{"formula": "Sn2OF5", "sg": "C2/m, no. 12", "case": "substitutional N impurity at the O site, 1 in 4", "xc": "hybrid DFT (HSE06)", "remark": "doubtful: the run may have ended in a false, metastable or unconverged electronic or spin state", "calculated width of the largest electronic gap close to E_F [eV]": 2.186, "calculated HOMO-LUMO gap [eV]": 0.000, "maximum local spin moment [Bohr magnetons]": 0.179}
{"formula": "Ag3RbSe2", "sg": "P-3m1, no. 164", "case": "substitutional S impurity at the Se site, 1 in 12", "xc": "DFT (PBEsol)", "substitution energy E_sub [eV]": -0.09}
{"formula": "Al2GeS", "sg": "I-42d", "case": "(110) surface, 3.9 Å film", "xc": "EV93", "calculated band gap [eV]": 1.59}
{"formula": "Zn2Ni4La", "sg": "I4/mmm, no. 139", "case": "neutral La vacancy, 28-atom cell, from the pure elements", "xc": "MACE-MPA-0 (machine-learned potential)", "formation energy E_f [eV]": 3.57}
{"formula": "Al4PtCo3", "sg": "P4/mmm, no. 123", "case": "substitutional Ir impurity at the Co site (site 3 of 3), 1 in 12", "xc": "r²SCAN+SOC", "density of electronic states g(E) within roughly 0.4 eV on either side of the Fermi level [states/eV per atom]": 0.420}
{"formula": "Pd2FeO6", "sg": "P-31m, no. 162", "case": "sheet, 1 layer", "xc": "rVV10", "remark": "doubtful", "E_vac − E_F [eV]": 7.11}
{"formula": "In3Ga5As8", "sg": "Fmm2", "xc": "SOGGA", "calculated HOMO-LUMO gap [eV]": 0.000}
{"formula": "Zn4Cd4S7Te", "sg": "Pm, no. 6", "case": "neutral Te-on-Cd antisite (site 4 of 4), 32-atom cell, from the pure elements", "xc": "r²SCAN+D3(BJ)", "formation energy E_f [eV]": 3.36}